DFT results

Crystal, Symmetry, System, Theory, Remark, Result
SnAlMg4, No. 123, -, GGA-PBEsol, -, density of states within about 0.4 eV of the Fermi level 0.352 states/eV per atom
BiAlO4, No. 65, -, r²SCAN+D3(BJ)-ATM, -, energy of formation -1.87 eV per atom
rhombohedral sodium azide, -, "point defect Na_i (q = 0), 32-atom supercell", r²SCAN+D3(BJ)-ATM, -, net spin moment of the cell 1 μB; largest spin moment on one atom 0.072 μB
YHfB4, P-3m1, "Ti substituting for Hf, 1 in 9", TM, -, density of states within about 0.4 eV of the Fermi level 0.230 states/eV per atom
LaPbSbO6, P312, "(11-20) surface, 10.9 Å film", HLE16, -, ionization potential 8.43 eV
CrTa5C6, No. 2, -, HSE, -, density of states within about 0.4 eV of the Fermi level 0.227 states/eV per atom; spin polarisation near the Fermi level 3.51 %; largest spin moment on one atom 2.551 μB
TlMoOI4, No. 5, "atomically thin sheet, 2-layer stack", HISS, not the ground state, net moment 0.14 μB per atom
Ag3Pt3Te8, No. 166, -, r²SCAN+D3(BJ)-ATM, -, density of states within about 0.4 eV of the Fermi level 0.496 states/eV per atom